Calculated properties

BiP (space group R-3m), at 0.5 GPa by RPA@r²SCAN (remark: doubtful: it includes the strain energy of another functional's geometry) => enthalpy relative to the C2/m phase 93.07 meV atom⁻¹
NbWMo (space group P3m1), at 16 GPa by SCAN+rVV10 (remark: doubtful: it includes the strain energy of another functional's geometry) => enthalpy relative to the C2/m phase -3.52 meV atom⁻¹